Computed values

B3LYP-D4/C-PCM run on the first intermediate in the aqueous cleavage of the Si-Ge bond of SiF3-Ge(GeH3)3 (a cluster model of SiGe) by HF2⁻, 3 further explicit waters, etchant at 1 mol/L, associative path; at this point: adduct finished: silicon–germanium separation along the bond to the leaving group = 2.393 Å
B3LYP-D4/C-PCM run on second intermediate in the aqueous cleavage of the Si-Ge bond of SiH2-Ge on an edge of a ten-atom cage cut from silicon and capped with H, as on a (100) face, with Si elsewhere (a cluster model of SiGe) by HF, 3 further explicit waters, etchant at 1 mol/L, associative path; at this point: with the bond broken and a new group on the center finished: silicon–germanium separation along the bond to the leaving group = 3.563 Å, new-bond length d(Si–F) = 1.665 Å, angle between the newly formed bond and the leaving-group bond = 164 deg
B3LYP-D4/C-PCM run on first intermediate, Si-Ge oxidation of SiH(GeH3)(OH)-GeH3 (SiGe cluster) by H2SO5, aq., 3 further explicit waters, etchant at 1 mol/L, its parts already together, multistep oxidation; at this point: adduct finished: silicon–germanium separation along the bond to the leaving group = 2.393 Å
B3LYP-D4/C-PCM run on first intermediate of Si–Ge bond scission in SiH(OH)2-GeH3 (SiGe cluster model) by aqueous NH2O⁻, 3 further explicit waters, etchant at 1 mol/L, associative path; at this point: adduct finished: silicon–germanium separation along the bond to the leaving group = 2.426 Å
B3LYP-D4/C-PCM run on SiGe model cluster Si(OH)3-Ge(SiH3)3 at the second transition state of its silicon–germanium bond scission by HF in aqueous medium, 3 further explicit waters, etchant at 1 mol/L, associative path; at this point: Si-Ge breaks finished: silicon–germanium separation along the bond to the leaving group = 2.876 Å, abs(ν_imag) = 40 cm⁻¹
B3LYP-D4/C-PCM run on aqueous-phase intermediate of the oxidation of SiH2(GeH3)-GeH3, a SiGe cluster model, at its Si-Ge bond by the HO2⁻ anion, 6 further explicit waters, etchant at 1 mol/L, multistep oxidation; at this point: adduct finished: silicon–germanium separation along the bond to the leaving group = 2.545 Å, new-bond length d(Si–O) = 1.898 Å, angle between the newly formed bond and the leaving-group bond = 172 deg
B3LYP-D4/C-PCM run on first intermediate of Si–Ge bond scission in SiH(GeH3)(SiH3)-GeH3 (SiGe cluster model) by aqueous OH⁻, 3 further explicit waters, etchant at 1 mol/L, associative path; at this point: adduct finished: silicon–germanium separation along the bond to the leaving group = 2.889 Å, new-bond length d(Si–O) = 1.781 Å, angle between the newly formed bond and the leaving-group bond = 176 deg